PtSiSr (001) (P2_13), film thickness 6.5 Å / DFT-PBE / electronic density of states near the Fermi level (within about 0.2 eV): 0.449 states/eV per atom
AsClFe2 (P4mm), free-standing 2D crystal, 2-layer slab / DFT-PBEsol / electronic density of states near the Fermi level (within about 0.2 eV): 0.448 states/eV per atom / DOS spin polarization near EF: 36.87 % / largest atomic spin magnetic moment: 2.272 μB
rocksalt CZr (Fm-3m) / DFT (LDA) / electronic density of states near the Fermi level (within about 0.2 eV): 0.155 states/eV per atom / mean Fermi speed: 5.581 10⁵ m/s
hexagonal CuS (0001), film thickness 22.0 Å / BLYP / electronic density of states near the Fermi level (within about 0.2 eV): 0.282 states/eV per atom
S5Ta3Te (Cm), free-standing 2D crystal, 2-layer slab / PBE+D3(BJ) (remark: doubtful) / electronic density of states near the Fermi level (within about 0.2 eV): 0.340 states/eV per atom
Co3Fe (Pm-3m), (111) surface, 8.0 Å film / DFT-PBEsol / electronic density of states near the Fermi level (within about 0.2 eV): 1.020 states/eV per atom / DOS spin polarization near EF: -62.38 % / largest atomic spin magnetic moment: 2.715 μB
CoNiRu (11-20) (P3m1), film thickness 3.8 Å / DFT-r2SCAN / electronic density of states near the Fermi level (within about 0.2 eV): 1.149 states/eV per atom / DOS spin polarization near EF: -35.29 % / largest atomic spin magnetic moment: 2.030 μB
L10 MnGa (P4/mmm), (101) surface, 10.9 Å film / DFT-PBEsol / electronic density of states near the Fermi level (within about 0.2 eV): 0.646 states/eV per atom / DOS spin polarization near EF: -32.75 % / largest atomic spin magnetic moment: 3.124 μB
AlMoTi2 (110) (Fm-3m), film thickness 8.9 Å / PW91 / electronic density of states near the Fermi level (within about 0.2 eV): 1.022 states/eV per atom
NbSi4W (100) (Cmmm), film thickness 6.9 Å / DFT-r2SCAN / electronic density of states near the Fermi level (within about 0.2 eV): 0.770 states/eV per atom
hcp Zn (P63/mmc), (0001) surface, 4.9 Å film / MS2 / electronic density of states near the Fermi level (within about 0.2 eV): 0.278 states/eV per atom
Mg3Cu5 (Amm2) / DFT (LDA) (remark: doubtful: the k-mesh, or the interpolation on it, may be too coarse) / electronic density of states near the Fermi level (within about 0.2 eV): 0.295 states/eV per atom
CuSe2 (100) (Pnnm), film thickness 7.5 Å / DFT-PBEsol / electronic density of states near the Fermi level (within about 0.2 eV): 0.598 states/eV per atom
C2GePb3 (11-20) (P3m1), film thickness 3.9 Å / DFT-PBEsol (remark: doubtful) / electronic density of states near the Fermi level (within about 0.2 eV): 0.272 states/eV per atom
Co2Ge2Y (100) (I4/mmm), film thickness 5.9 Å / DFT-PBE / electronic density of states near the Fermi level (within about 0.2 eV): 0.893 states/eV per atom
Cu5Ni2 (100) (C2/m), film thickness 4.1 Å / DFT-r2SCAN (remark: doubtful) / electronic density of states near the Fermi level (within about 0.2 eV): 0.755 states/eV per atom